Computed values

| Compound | Case | Theory | Remark | Lower estimate of log10 of the relative uptake rate, Cu(111) vs. SiOCH, at T = 150 °C | Lower estimate of log10 of the relative uptake rate, Cu(111) vs. SiOCH, at T = 250 °C | Lower estimate of log10 of the relative uptake rate, Cu(111) vs. SiOCH, at T = 350 °C | Upper estimate of log10 of the uptake rate on Cu(111) relative to SiOCH at 150 °C | Upper estimate of log10 of the uptake rate on Cu(111) relative to SiOCH at 250 °C | Upper estimate of log10 of the uptake rate on Cu(111) relative to SiOCH at 350 °C |
|---|---|---|---|---|---|---|---|---|---|
| bare Cu(111) vs. methylated amorphous SiO2 standing in for SiOCH, σ(Si-CH3) = 2.8 nm⁻², σ(OH) = 1.4 nm⁻² | initial uptake of bis(ethylcyclopentadienyl)ruthenium after the inhibitor 2,2,6,6-tetramethyl-3,5-heptanedione (enol) (100 Pa; a layer with a one-molecule gap in each cell wherever it stays), precursor at 10 Pa | transition-state theory on rev-vdW-DF2//r2SCAN+rVV10 (no better than guessing on published processes) | this method missed its lab check on sticking probabilities; first steps on ideal surfaces, not a film's selectivity; one patch of a glass that a learned potential made; the limits are for a further step that takes 1 s or no time; the slab may have a lower form; this approach missed its lab check on selectivity; uptake on Cu(111) may be too high; uptake on SiOCH may be too high | 12.1 | 11.2 | 8.9 | 17.2 | 13.0 | 10.4 |